formula  space group  system  functional  result  experimental value
Cd2Ge7O16  P-4b2  gap: HSE06, wavelength: 589, thickness: 500  r²SCAN with independent particles and HSE06's gap  spread in the absorption edge across light polarizations 0.04 eV; linear absorption coefficient at a wavelength of 589 nm 0.00 per μm; theoretical maximum solar cell efficiency for a film 500 nm thick 0.0 %; ion-clamped dielectric constant within the independent-particle approximation (IPA) 3.29; Abbe number (νd) 44.2  -
CaFeO2  P-421m  gap: own, wavelength: 589, thickness: 500  r²SCAN+U with independent particles and r²SCAN+U's gap  spread in the absorption edge across light polarizations 0.87 eV; linear absorption coefficient at a wavelength of 589 nm 0.00 per μm; theoretical maximum solar cell efficiency for a film 500 nm thick 13.2 %; ion-clamped dielectric constant within the independent-particle approximation (IPA) 4.58  -
BaAu2GeSe4  I222  -  r²SCAN with independent particles and HSE06's gap  spread in the absorption edge across light polarizations 0.03 eV; ion-clamped dielectric constant within the independent-particle approximation (IPA) 6.90; theoretical maximum solar cell efficiency for a film 30 nm thick 3.4 %; linear absorption coefficient at a wavelength of 589 nm 0.26 per μm  -
K2LiNbSe4  Fddd  -  r²SCAN+rVV10 with independent particles and HSE06's gap  spread in the absorption edge across light polarizations 0.24 eV; ion-clamped dielectric constant within the independent-particle approximation (IPA) 5.04; theoretical maximum solar cell efficiency for a film 500 nm thick 8.4 %; linear absorption coefficient at a wavelength of 589 nm 0.00 per μm  -
YVO3  Pnma  gap: own, wavelength: 1280, thickness: 30  r²SCAN with independent particles and r²SCAN's gap  spread in the absorption edge across light polarizations 0.28 eV; linear absorption coefficient at a wavelength of 1280 nm 19.29 per μm; theoretical maximum solar cell efficiency for a film 30 nm thick 0.5 %; ion-clamped dielectric constant within the independent-particle approximation (IPA) 8.62  -
CuIn3Sb2Te2  P-4m2  -  r²SCAN with independent particles and HSE06's gap  spread in the absorption edge across light polarizations 0.01 eV; ion-clamped dielectric constant within the independent-particle approximation (IPA) 11.55; theoretical maximum solar cell efficiency for a film 500 nm thick 22.8 %; linear absorption coefficient at a wavelength of 589 nm 16.23 per μm  -
Ca3Ga2O6  P2_1  gap: HSE06, wavelength: 205, thickness: 500  r²SCAN with independent particles and HSE06's gap  spread in the absorption edge across light polarizations 0.32 eV; linear absorption coefficient at a wavelength of 205 nm 13.45 per μm; theoretical maximum solar cell efficiency for a film 500 nm thick 0.0 %; ion-clamped dielectric constant within the independent-particle approximation (IPA) 2.96; Abbe number (νd) 39.4  -
LuMoO4  P-1  -  r²SCAN with independent particles and HSE06's gap  spread in the absorption edge across light polarizations 1.34 eV; ion-clamped dielectric constant within the independent-particle approximation (IPA) 5.70; theoretical maximum solar cell efficiency for a film 500 nm thick 18.2 %; linear absorption coefficient at a wavelength of 589 nm 3.31 per μm  -
TiV2O4  P-1  -  r²SCAN+U with independent particles and r²SCAN+U's gap  spread in the absorption edge across light polarizations 1.16 eV; ion-clamped dielectric constant within the independent-particle approximation (IPA) 9.09; linear absorption coefficient at a wavelength of 589 nm 9.80 per μm; theoretical maximum solar cell efficiency for a film 50 nm thick 12.6 %  -
Ag2CdSiTe4  I-42m  -  r²SCAN+rVV10 with independent particles and HSE06's gap  spread in the absorption edge across light polarizations 0.22 eV; ion-clamped dielectric constant within the independent-particle approximation (IPA) 8.76; theoretical maximum solar cell efficiency for a film 500 nm thick 30.1 %; linear absorption coefficient at a wavelength of 589 nm 14.36 per μm  -
chalcopyrite zinc germanium diphosphide  -  gap: own, wavelength: 589, thickness: 500  r²SCAN with independent particles and r²SCANh's gap  spread in the absorption edge across light polarizations 0.08 eV; linear absorption coefficient at a wavelength of 589 nm 0.00 per μm; theoretical maximum solar cell efficiency for a film 500 nm thick 10.0 %; ion-clamped dielectric constant within the independent-particle approximation (IPA) 9.80  electronic permittivity = 10.07 (chalcopyrite)
CuMnVO4  Cmcm  gap: HSE06, wavelength: 589, thickness: 500  r²SCAN+U with independent particles and HSE06's gap  spread in the absorption edge across light polarizations 0.17 eV; linear absorption coefficient at a wavelength of 589 nm 0.00 per μm; theoretical maximum solar cell efficiency for a film 500 nm thick 11.5 %; ion-clamped dielectric constant within the independent-particle approximation (IPA) 5.79  -
Cu2MgSiTe3Se  Cm  -  r²SCAN with independent particles and HSE06's gap  spread in the absorption edge across light polarizations 0.06 eV; ion-clamped dielectric constant within the independent-particle approximation (IPA) 8.17; theoretical maximum solar cell efficiency for a film 30 nm thick 9.8 %; linear absorption coefficient at a wavelength of 589 nm 4.50 per μm  -
Cu2ZnSiSe4  Pmn21  -  r²SCAN+rVV10 with independent particles and HSE06's gap  spread in the absorption edge across light polarizations 0.25 eV; ion-clamped dielectric constant within the independent-particle approximation (IPA) 7.32; theoretical maximum solar cell efficiency for a film 500 nm thick 23.0 %; linear absorption coefficient at a wavelength of 589 nm 2.61 per μm  -
BiAl(BO3)2  C2  gap: HSE06, wavelength: 589, thickness: 500  r²SCAN with independent particles and HSE06's gap  spread in the absorption edge across light polarizations 0.20 eV; linear absorption coefficient at a wavelength of 589 nm 0.00 per μm; theoretical maximum solar cell efficiency for a film 500 nm thick 0.0 %; ion-clamped dielectric constant within the independent-particle approximation (IPA) 2.83; Abbe number (νd) 40.3  -
cupric arsenate (Cu3(AsO4)2)  P-1  -  r²SCAN+U with independent particles and r²SCAN+U's gap  spread in the absorption edge across light polarizations 0.18 eV; ion-clamped dielectric constant within the independent-particle approximation (IPA) 4.15; linear absorption coefficient at a wavelength of 589 nm 0.00 per μm  -
Ga4SnSb2Se  I-42m  -  r²SCAN with independent particles and G0W0's gap  spread in the absorption edge across light polarizations 0.15 eV; ion-clamped dielectric constant within the independent-particle approximation (IPA) 14.60; theoretical maximum solar cell efficiency for a film 30 nm thick 5.19 %; linear absorption coefficient at a wavelength of 589 nm 39.90 per μm  -
SiTeS  C2/m  -  r²SCAN+rVV10 with independent particles and HSE06's gap  spread in the absorption edge across light polarizations 0.19 eV; ion-clamped dielectric constant within the independent-particle approximation (IPA) 5.89; theoretical maximum solar cell efficiency for a film 500 nm thick 11.1 %; linear absorption coefficient at a wavelength of 589 nm 0.00 per μm  -